{"formula": "Pt substituting for one Al atom at a depth of 5.8 Å in Al-terminated RuAl(100)", "xc": "rev-vdW-DF2", "remark": "this method missed its lab check on pure metals", "substitution energy of Pt for Al relative to bulk Pt and bulk Al [eV]": 1.84}
{"formula": "Ta in place of one Pd atom in the top plane of the Pd(111) surface", "xc": "r2SCAN+rVV10 on rescaled rev-vdW-DF2 geometries", "remark": "the same calculation in rev-vdW-DF2 missed its lab check on pure metals", "substitution energy of Ta for Pd relative to bulk Ta and bulk Pd [eV]": -2.37, "energy change on moving the impurity to this site from an equivalent site 4.5 Å below the surface [eV]": 0.87}